| compound | symmetry | system | method | remark | result |
|---|---|---|---|---|---|
| 3C-SiC | - | point defect W(Si), 3C polytype, charge +1, spin 1/2, about D2d symmetry, nucleus: C with 4 Si at 1.88 to 1.89 Å, 3.63 Å from the atom with the most spin, mean of 4 alike | DD-PBE0 on HSE06 geometries | - | A_iso(¹³C) -0.79 MHz; b(¹³C) (where A∥ = a + 2b) 0.25 MHz; N↑ − N↓ in the atom's Voronoi cell 0.000 electrons |
| β-Ga₂O₃ | No. 12 | point defect As(Ga), charge +1, spin 1/2, on the Ga site with 4 O at a mean 1.84 Å, about Cs symmetry, nucleus: O with 1 As at 1.77 Å and 2 Ga at 1.90 to 2.11 Å, 1.77 Å from the atom with the most spin, mean of 2 alike | r2SCAN on HSE06 geometries | this charge is never the stable one | quadrupolar coupling constant χ of oxygen-17 7.79 MHz; N↑ − N↓ in the atom's Voronoi cell 0.052 electrons |
| one Cs atom on free-standing monolayer 1H-WSe2 with a vacancy of one W and three of its Se neighbours (cut from the upper face) | - | - | r2SCAN+rVV10 | this method missed its lab check; the saddle is unconfirmed | transition-state energy for penetration relative to the free atom 1.31 eV; saddle-point energy for Cs permeation through the sheet, relative to bulk Cs 2.09 eV; energy difference between the penetration transition state and an adatom on the pristine sheet, positive if the transition state is higher 2.77 eV |
| initial intermediate in aqueous-phase Si–O bond breaking by HF in the Si(OH)₂F–OSiH₃ cluster model of SiO₂ | - | 4 further explicit waters, etchant at 1 mol/L, associative path; at this point: adduct | B3LYP-D4/C-PCM | - | Si-O bond distance (bond to the leaving group) 1.662 Å |
| hydroxylated wurtzite ZnO(0001), with 5.6 bridging OH per nm² | - | O atom (in C2H7InNO; bonded to H and In) of the adsorbed product of the step O-In(NMe2)2* + H2O → O-In(NMe2)(OH)* + HNMe2 (earlier: In(NMe2)3 monomer binds at O-H and loses NMe2 as HNMe2), coverage 0.92 per nm² | r2SCAN ΔSCF on r2SCAN+rVV10 geometries | its lab check passed, but had no case like this; the slab has an unscreened polarization field; the product may have lower forms | final-state term of ΔEB(O 1s) relative to the substrate peak 1.42 eV |
| α-cristobalite SiO₂(101) with a single-silanol density of 4.9 nm⁻² | - | reaction Mg-O-H* + GaMe3 → Mg-O-GaMe2* + CH4 (next cycle's ligand exchange; following O-H* + MgCp2 → O-Mg(C5H5)* + CpH and then O-Mg(C5H5)* + H2O → O-Mg(OH)* + CpH; the grafted Mg is bonded to two O and one OH of the surface), 1.63 nm² surface cell | rev-vdW-DF2//r2SCAN+rVV10 | r2SCAN+rVV10 missed its lab check on barriers; a higher saddle may lie on the way; the starting surface has a lower form | E(TS) − E(adsorbed reactants) 1.16 eV; energy of the transition state with respect to the infinitely separated reactants 0.11 eV; Ea,rev (from adsorbed products) 1.37 eV |
| gas-phase dissociative ionization e⁻ + SnMe(NMe2) → SnMe + NMe2⁺ (rearranged) + 2 e⁻ | - | - | PBE0-D3(BJ)//ωB97X-D3(BJ) | not checked against measurements | Eth (thermochemical, 0 K) 8.50 eV |
| wurtzite AlN | P63mc | Ca on Al's site next to Ca on Al's site, charge +1, spin 3/2, about C1 symmetry | HSE06 | the ground state is unsure | spin population summed over all Al atoms -0.01 electrons; spin population summed over all Ca atoms 0.15 electrons; spin population summed over all N atoms 2.86 electrons |